Computed values

the aqueous SiF3-OSiH3 + HF reaction (Si–O cleavage, SiO2 cluster model) (4 further explicit waters, etchant at 1 mol/L, associative path) was studied in ωB97M-V/SMD//B3LYP-D4 (remark: this method missed its lab check), where its electronic energy of the fourth transition state relative to the separated reactants (Si-O breaks) equals -50.6 kJ/mol and its electronic energy of the product complex relative to the separated reactants equals -77.5 kJ/mol.

Within ωB97M-V/SMD//B3LYP-D4, the H2O2-induced oxidation in water of the Al–As linkage in an AlCl2(H2O)–AsH2 cluster representing AlAs (3 further explicit waters, etchant at 1 mol/L, multistep oxidation) (remark: this method missed its lab check; probably too high, as this functional overestimates saddles with a long O-O bond; includes the metal's uptake of water; the metal may hold too few waters) is found to have an electronic energy of the fourth transition state relative to the separated reactants (As-O forms, Al-As breaks and O-O breaks) of -27.7 kJ/mol.

Within ωB97M-V/SMD//B3LYP-D4, aqueous Si–N hydrolysis of the SiF3-N(SiH3)2 cluster model of SiN_x with water as the attacking species (6 further explicit waters, in pure water, associative path) (remark: this method missed its lab check) is found to have an electronic energy of the fourth transition state relative to the separated reactants (Si-N breaks) of -48.7 kJ/mol and an electronic energy of the product complex relative to the separated reactants of -81.1 kJ/mol.